| Compound | Symmetry | Case | Theory | Remark | Result | expt. |
|---|---|---|---|---|---|---|
| Ga₉Al₃Mn₄ | P2/m, no. 10 | - | r²SCAN | doubtful: it includes the strain energy of another functional's geometry | energy of mixing from MnGa3 and MnAl3 in the P42/mnm structure 22.50 meV/atom | - |
| Mn₄NbTi₃ | Pmmm, no. 47 | - | GGA-PBEsol | - | shear modulus (Hill average) 82.37 GPa; Young's modulus (Hill average) 218.5 GPa; Poisson's ratio (Hill average) 0.326 | - |
| Ti3Ir2Zn3 | P-62m | (10-10) surface, 6.0 Å film | rev-vdW-DF2 | doubtful: it includes the strain energy of another functional's geometry | surface energy 2.44 J/m2 | - |
| InBi₃Te₆ | Cmc2₁, no. 36 | (110) facet, 9.6-Å-thick slab | LDA | doubtful: it includes the strain energy of another functional's geometry | surface energy 0.18 J/m2 | - |
| Pd2Ni2GeSi | P4mm | neutral Ge-on-Pd antisite (next to 4 Ge, 4 Ni, 4 Pd and 1 Si), 24-atom cell | HSE | - | density of states within about 0.4 eV of the Fermi level 0.259 states/eV per atom | - |
| Pb7Se5Te2 | C2/m | Bi substituting for Pb (site 1 of 4), 1 in 21 | GGA-PBEsol | - | substitution energy 0.85 eV | - |
| TaNiGe | Pnma | (100) surface, 12.4 Å film | GGA-PBEsol | - | calculated band gap 0.00 eV | - |
| HfZrN2 | Pmmn | Na substituting for Hf, 1 in 8 | GGA-PBEsol | - | density of states within about 0.4 eV of the Fermi level 0.255 states/eV per atom | - |
| Zn₃Cd₂S₄Se | I4̄m2, no. 119 | - | HSE | - | calculated smallest direct gap 2.518 eV | - |
| Ga3Al2P2As3 | Cm | Pb substituting for Al (site 2 of 2), 1 in 6 | LDA | doubtful: it includes the strain energy of another functional's geometry | substitution energy 2.36 eV | - |
| perovskite NiLiH₃ | - | neutral interstitial B, 40-site supercell | r²SCAN | - | largest shift of a host atom 1.211 Å | - |
| Al₃In₂RhY₃ | P6̄2m, no. 189 | - | optB88-vdW | doubtful | density of states within about 0.2 eV of the Fermi level 0.415 states/eV per atom | - |
| Y2SnC | R-3m | - | SOGGA | - | density of states within about 0.2 eV of the Fermi level 0.344 states/eV per atom; mean Fermi velocity 5.614 10⁵ m/s | - |
| 2H-CuScO₂ | P6₃/mmc, no. 194 | Mn dopant on a Cu site, 1-in-8 replacement | RS-DDH | - | calculated gap between filled and empty levels 1.391 eV; net spin moment of the cell 4 μB; largest spin moment on one atom 3.639 μB | - |
| CrSeI | P2₁/m, no. 11 | two-dimensional structure, 2-layer | HSE12s | - | calculated band gap 1.54 eV | - |
| β-uranium disilicide | - | (112̄0) facet, 8.0-Å-thick slab | PBEsol+SOC | doubtful: differences from other cells or methods may come from unequal k-meshes, smearings or other settings | largest spin moment on one atom 1.424 μB; largest orbital moment on one atom, in size 2.150 μB | - |
| Sn₂Al₃ZnCa₃ | P31m, no. 157 | Sb dopant on a Sn site, 1-in-12 replacement | BEEF-vdW | - | density of states within about 0.4 eV of the Fermi level 0.358 states/eV per atom | - |
| CoHfSi | Pnma, no. 62 | (010) facet, 7.6-Å-thick slab | GGA-PBEsol | - | surface energy 2.77 J/m2 | - |
| GaAlMgGeN₄ | Ima2, no. 46 | - | mBJ | - | median energy of the optical transitions 9.001 eV | - |
| γ2-Al₈Mn₅ | - | - | r²SCAN | - | density of states within about 0.4 eV of the Fermi level 0.479 states/eV per atom; spin polarisation near the Fermi level -24.86 %; largest spin moment on one atom 3.378 μB | - |
| NiCoCuO₄ | Imma, no. 74 | - | HSE | doubtful: a missing or small moment may come from starting with too little spin, or none | calculated widest gap near the Fermi level 0.737 eV; calculated gap between filled and empty levels 0.737 eV | - |
| Ba3FeNb2O9 | P-3m1 | - | PBEsol+DMFT | - | largest lasting moment of a d shell in the paramagnet 3.827 μB; largest instantaneous moment of a d shell 3.858 μB | - |
| NbTaSrBa₃O₉ | P3m1, no. 156 | - | OFR2 | - | hole mass (harmonic mean over directions) 1.831 m_e | - |
| MnHgSe2 | P63/mmc | neutral Mn vacancy, 32-atom cell | r²SCAN | - | mean outward shift of the defect site's first shell of neighbours 0.076 Å; largest shift of a host atom 0.137 Å | - |
| CoRh₃Ru₃ | R3m, no. 160 | (112̄0) facet, 4.0-Å-thick slab | r²SCAN | doubtful | density of states within about 0.2 eV of the Fermi level 1.180 states/eV per atom; spin polarisation near the Fermi level -4.25 %; largest spin moment on one atom 2.230 μB | - |
| ilmenite nickel titanium oxide | - | - | LDA | not the ground state | largest spin moment on one atom 1.485 μB | ordered moment 2.25 μB (ilmenite, for Ni) |
| chalcopyrite silver gallium ditelluride | - | P dopant on a Ga site, 1-in-8 replacement | PBEsol+D3(BJ) | doubtful: it includes the strain energy of another functional's geometry | substitution energy 2.29 eV | - |
| thortveitite-type scandium pyrosilicate | - | - | GGA-PBEsol | - | highest zone-centre vibration of the computed cell 1136 cm⁻¹ | - |
| Sc3ZnAl3Ge2 | P-62m | - | MACE-MPA-0 (machine-learned potential) | without LO-TO splitting | top optical phonon 303 cm-1 | - |
| alpha-trigermanium tetranitride | - | Cr dopant on a Ge site (site 2 of 2), 1-in-12 replacement | LDA | - | calculated widest gap near the Fermi level 0.687 eV; calculated gap between filled and empty levels 0.687 eV | - |
| TiMg₄SiO₈ | C2/m, no. 12 | neutral Mg vacancy (6-fold site), 28-site supercell | GGA-PBEsol | - | net spin moment of the cell 2 μB; largest spin moment on one atom 0.329 μB | - |
| FeNb₄P | P4/mcc, no. 124 | neutral Nb on the Fe site, 24-site supercell | GGA-PBEsol | - | density of states within about 0.4 eV of the Fermi level 1.002 states/eV per atom | - |